DFT results

Formula	Space group	Method	Formation energy per atom [eV per atom]
monoclinic Lu2Zr2O7	C2/m	GGA-PBEsol	-3.4
orthorhombic Ti2CuAl	Amm2	HSE06	-0.2